[DFT (PBEsol)] niobium(IV) carbide (No. 194): formation energy per atom = -0.4 eV per atom [measured: NbC (Fm-3m): formation enthalpy = -140.6 kJ/mol (298.15 K)]
[DFT-LDA] BrGe2P, 2D sheet, +1% biaxial strain in its plane: electron affinity = 4.7 eV